Simulation summary

Crystal; Case; Theory; Remark; Initial-state O 1s core-level binding energy shift relative to the O average in the defect-free film [eV]; Initial-state chemical shift of the O 1s XPS binding energy from the same atom's defect-free value [eV]
low-density amorphous InGaZnO4 (5.53 g/cm³); "O atom (bonded to 1 Ga and 3 Zn; 2.78 Å from the defect) at an O vacancy (charge 0; the missing O was bonded to 2 In and 1 Ga; nearest metals In at 1.5 Å, Ga at 1.7 Å, In at 2.5 Å, Zn at 3.2 Å and In at 3.5 Å)"; r²SCAN; "not checked against measurements; a learned potential made the glass; with the core hole its sign may differ"; 0.10; -0.06